We ran TPSS on tetragonal WBa2TeO8 in #82 (remark: doubtful: it includes the strain energy of another functional's geometry) and found that its energy of mixing from BaWO4 and BaTeO4 in the I41/a structure is 0.388 meV/atom.